Simulation summary

Crystal, Space group, System, Method, Electron affinity χ [eV]
Si3Ge2Sn, I-4m2, "(1 0 0)-oriented surface, d_slab = 8.0 Å, hydrogen termination", hybrid DFT (HSE06), 3.3